crystal  space group  case  theory  atomic volume [Å^3/atom]
Hf5GaSn3  P6_3/mcm  -1% axial strain in the [1-100] direction  MACE-MPA-0 (machine-learned potential)  20.7
Ta4OsFe2Ir  R-3m  -2.4% uniaxial strain along [0001]  PET-OMat-S (machine-learned potential)  15.5